Computed values

GeNb2Te4 [P2_1/c], orbitals: Ge Nb Te; r2SCAN+rVV10; relative Te-p weight at the conduction band edge of the isolated layer 43 %